Task: estimate the r2SCAN result for HgAu2F8 [P4/mcc] (temp. 300 K).
Answer: frequency below which heat is carried in 100 nm grains (50%) 34 cm-1 and frequency below which heat is carried in 100 nm grains (90%) 165 cm-1